DFT results

* TiIrNi2Si4 [Pm]: GGA-PBEsol density 7.679 g/cm³, mean distance to the nearest neighbour 2.380 Å, lattice constant a 5.060 Å, lattice constant b 3.746 Å, lattice constant c 5.846 Å, β of the conventional cell 113.5 °
* WS3 [P-42_1m]: PBE+D3(BJ) density 3.881 g/cm³, mean distance to the nearest neighbour 2.175 Å, lattice constant a 11.32 Å, lattice constant c 3.739 Å, shortest distance from W to another atom 2.130 Å
* ScGa2B3N6 [Cm]: GGA-PBEsol density 4.695 g/cm³, mean distance to the nearest neighbour 1.664 Å, lattice constant a 10.64 Å, lattice constant b 2.909 Å, lattice constant c 7.120 Å, β of the conventional cell 105.0 °
* TiSiO4 [P2]: GGA-PBE density 2.322 g/cm³, mean distance to the nearest neighbour 1.683 Å, lattice constant a 5.920 Å, lattice constant b 5.413 Å, lattice constant c 9.370 Å, β of the conventional cell 90.06 °
* TiPtTe4 [P2/m]: rev-vdW-DF2 density 7.822 g/cm³, mean distance to the nearest neighbour 2.736 Å, lattice constant a 5.995 Å, lattice constant b 3.947 Å, lattice constant c 6.758 Å, β of the conventional cell 90.48 °
* GaAlO3 [R3c]: GGA-PBEsol density 5.280 g/cm³, mean distance to the nearest neighbour 1.885 Å, lattice constant a 4.888 Å, lattice constant c 13.20 Å, mean distance from the Ga site to its 6 nearest neighbours 2.003 Å
* ordered Hf0.5Zr0.5S2 [Pmmn]: GGA-PBE density 5.332 g/cm³, mean distance to the nearest neighbour 2.545 Å, lattice constant a 4.395 Å, lattice constant b 4.401 Å, lattice constant c 12.81 Å, mean distance from the S site to its 2 nearest neighbours 2.545 Å
* CrMoC2 [R-3m]: GGA-PBE density 7.437 g/cm³, mean distance to the nearest neighbour 2.105 Å, lattice constant a 3.029 Å, lattice constant c 14.49 Å, mean distance from the Cr site to its 6 nearest neighbours 2.084 Å